Simulation summary

SiO2 (amorphous, 4.1 surface OH per nm²), C atom (in C16H41HfN4; bonded to 3 H and C; C-C 1.53 Å; one of 7 alike) of reacted Hf(NEt2)4 (turned into C16H41HfN4 (with H from the slab, on O)), adsorbed at an areal density of 0.34/nm²
functional: HSE06 ΔSCF on r2SCAN+rVV10 geometries
remark: its lab check passed, but had no case like this; one small patch, and a learned potential made the glass; the surface is metastable, as it has a lower form; other products may be lower
C 1s core ionization energy (relative to the vacuum level of the surface with no adsorbate, calibrated using one experimental peak): 290.25 eV

bare α-Al2O3(0001), C atom (in C5HF6O2; bonded to H and 2 C) of reacted hexafluoroacetylacetone (enol) (split into C5HF6O2 (on Al) and H (on O)), coverage 0.73 per nm²
functional: PBEsol ΔSCF on r2SCAN+rVV10 geometries
remark: its lab check passed, but had no case like this; other products may be lower; less sure, as electrons probably drifted into a level that the hole pulls down
C 1s core ionization energy (relative to the vacuum level of the surface with no adsorbate, calibrated using one experimental peak): 290.85 eV